| formula | space group | system | theory | remark | result |
|---|---|---|---|---|---|
| W4Ru2CoCu | Amm2 | -2% uniaxial strain along [001] | r2SCAN meta-GGA | doubtful | E$_{strain}$ 5.952 meV/atom |
| Nb | Im-3m | - | HSE06 hybrid DFT | - | density of states within about 0.2 eV of the Fermi energy 1.246 states/eV per atom; average Fermi velocity 6.733 10⁵ m/s |
| NbCr$_{3}$C$_{2}$N$_{2}$ | C2/m, No. 12 | - | HSE06 hybrid DFT | - | calculated VBM–CBM gap 0.00 eV |
| FeRh$_{2}$Te$_{4}$ | P$\bar{1}$, No. 2 | - | HSE06 hybrid DFT | - | average volume per atom 22.9 Å³/atom |
| Pb2SnSTeSe | Cm | - | optPBE-vdW | - | formation energy from the elements -0.51 eV atom⁻¹ |
| Cs2Rb2AuBr2Cl | P2/m | - | DD-RSH-CAM | - | calculated minimum vertical band gap 5.344 eV |
| Pb$_{2}$AlBiO$_{6}$ | Fm$\bar{3}$m, No. 225 | - | SOGGA | - | calculated VBM–CBM gap 0.17 eV |
| C$_{4}$H$_{5}$N$_{3}$O$_{2}$ | P1, No. 1 | +3% axial strain along [100] at fixed cross-section | r2SCAN+D3(BJ) | doubtful | conduction-band effective mass 2.78 m_e |
| Cd2WNbN4 | P-6m2, no. 187 | at 2.5 GPa | r2SCAN meta-GGA | - | reflectance at 589 nm 33.98 %; refractive index at 589 nm 3.458; imaginary refractive index (589 nm) 1.038; refractive index at 193 nm 2.759; imaginary refractive index (193 nm) 2.342 |
| SrTiIrGa | F$\bar{4}$3m, No. 216 | - | DFT-LDA | doubtful: it includes the strain energy of another functional's geometry | formation energy from the elements -0.15 eV atom⁻¹ |
| Ga$_{6}$N$_{2}$P$_{3}$As | P3m1, No. 156 | - | DFT (PBEsol) | - | formation energy from the elements -0.21 eV atom⁻¹ |
| theta-Al$_{2}$Cu | - | uniaxial strain ε = -2.25% along [100] | EAM (force field) | - | E$_{strain}$ 3.638 meV/atom; axial stress under uniaxial loading (tensile positive) -3.411 GPa |
| In3GaNSb3 | Pm | - | TASK | - | calculated VBM–CBM gap 0.00 eV |
| CeAs$_{5}$ | P2$_{1}$/m, No. 11 | pressurized to 4.5 GPa | DFT (PBEsol) | doubtful | near-E$_{F}$ spin polarization 13.71 % |
| NiPd$_{4}$In | Cmmm, No. 65 | pressurized to 3 GPa | HISS | doubtful: it relaxed to a cell whose proportions differ from the given one's by over 8% | average volume per atom 15.0 Å³/atom |
| Gd2MoO6 | I-42m | at 16 GPa | PBEsol+SOC | - | maximum site-projected spin moment 6.729 Bohr magnetons; largest orbital moment magnitude on any atom 0.014 Bohr magnetons |
| Ga5P2AsSb2 | I-4m2 | - | PET-OMat-S (machine-learned potential) | - | average volume per atom 24.9 Å³/atom |
| CuAl$_{3}$As$_{2}$S$_{2}$ | P$\bar{4}$m2, No. 115 | - | HSE06 hybrid DFT | doubtful | conduction-band effective mass 0.30 m_e |
| ordered Sn$_{0.5}$Ge$_{0.5}$Si$_{2}$N$_{4}$ | I$\bar{4}$, No. 82 | - | HSE06 hybrid DFT | - | elastic stiffness coefficient c$_{33}$ 309.0 GPa; elastic stiffness coefficient c$_{44}$ 175.1 GPa; Poisson's ratio (Voigt–Reuss–Hill average) 0.278; Vickers hardness H$_{V}$ from an empirical formula 18.90 GPa; longitudinal sound speed in the polycrystalline material 9.350 km/s; transverse elastic wave velocity in the polycrystal 5.181 km/s |
| Sn$_{8}$GePb$_{7}$ | P$\bar{4}$, No. 81 | -2.4% isotropic strain within the (110) plane | WC | - | density of states within about 0.4 eV of the Fermi energy 0.191 states/eV per atom |
| MgHg5S3Te3 | P3m1 | - | PET-OMAD-S (machine-learned potential) | - | average volume per atom 29.5 Å³/atom |
| Mo3WSe8 | Cm | - | r2SCAN+D3(BJ) | - | average volume per atom 20.5 Å³/atom |
| Rh$_{3}$Ni$_{7}$ | C2/m, No. 12 | (100) biaxial strain, ε$_{∥}$ = +2%, ε$_{⊥}$ = 0 | DFT (PBEsol) | - | nearest-neighbor distance averaged over all atoms 2.512 Å; minimum first-shell coordination distance d$_{min}$ of Rh 2.518 Å; maximum distance from Rh to its first-shell neighbors 2.618 Å |
| BaGd$_{2}$Se$_{3}$ | P$\bar{3}$m1, No. 164 | lattice fixed to that of BaLa$_{2}$Se$_{3}$ | r2SCAN meta-GGA | - | net magnetization 2.39 μB/atom |
| Ca$_{2}$RuCu$_{3}$O$_{6}$ | C2/m, No. 12 | - | DFT (PBEsol) | - | average volume per atom 13.6 Å³/atom |
| Ca$_{2}$V$_{3}$O$_{8}$ | C2/m, No. 12 | -0.75% isotropic strain within the (001) plane | r2SCAN meta-GGA | - | net magnetization 0.23 μB/atom |
| Al$_{2}$LiAgO$_{4}$ | P$\bar{6}$m2, No. 187 | - | r2SCAN+D4 | - | calculated minimum vertical band gap 3.643 eV |
| Fe5Sn2Si | Cmmm | +1.5% uniaxial strain along [010] | DFT (PBEsol) | not the ground state | density of states within about 0.4 eV of the Fermi energy 1.031 states/eV per atom; near-E$_{F}$ spin polarization 12.66 %; maximum site-projected spin moment 2.554 Bohr magnetons; E$_{strain}$ 0.822 meV/atom; axial stress under uniaxial loading (tensile positive) 1.377 GPa |
| Co2NiPt3 | P3m1 | - | EAM (force field) | without LO-TO splitting | highest phonon wavenumber at q = 0 (without LO–TO splitting) 298 cm⁻¹ |
| C10H7N3 | P-1 | +1.2% biaxial strain in the (010) plane | r2SCAN+D3(BJ) | - | lattice parameter along the a axis 6.721 Å; lattice constant b 6.810 Å; cell parameter along the c axis 9.485 Å; calculated density 1.375 g cm⁻³; nearest-neighbor distance averaged over all atoms 1.149 Å; minimum first-shell coordination distance d$_{min}$ of H 1.013 Å |
| ordered InAs$_{0.2}$Sb$_{0.8}$ | I$\bar{4}$, No. 82 | - | SevenNet-0+D3(BJ) (machine-learned potential) | - | elastic stiffness coefficient c$_{44}$ 13.57 GPa; Poisson's ratio (Voigt–Reuss–Hill average) 0.377; Vickers hardness H$_{V}$ from an empirical formula 1.731 GPa; longitudinal sound speed in the polycrystalline material 3.218 km/s; transverse elastic wave velocity in the polycrystal 1.429 km/s; Debye temperature from elastic constants 148.8 K |
| GeCSn$_{6}$ | Cmm2, No. 35 | - | PET-MAD-S 1.6 (machine-learned potential) | - | minimum optical phonon frequency ω$_{min}$ at the Γ point (imaginary modes negative) -173.9 cm⁻¹ |